1. F-terminated m-HfO$_{2}$($\bar{1}$11) (18.3 F nm⁻²), ligand transfer F* + PCl3 → Cl* + PFCl2, which hands Cl to a top Hf atom (originally bonded to 5 F and 3 O), 1.31 nm² supercell: r2SCAN+rVV10 (remark: the starting site has a lower form; the surface is metastable, as it has a lower form) Bader charge of the reacting Hf atom at the transition state 2.81 e, Bader charge of the reacting F atom at the transition state -0.71 e, Bader charge of the reacting P atom at the transition state 1.62 e, Bader charge of the reacting Cl atom at the transition state -0.53 e